Calculated properties

Q: What does r2SCAN meta-GGA give for a substitutionally disordered alloy of LuBiSn2O7 (Fd-3m) (remark: The cell didn't keep the structure that is given, since the atoms of one kind of site moved 0.22 Å together, so its values are those of a distorted form)?
A: The E_form is -2.21 eV atom⁻¹.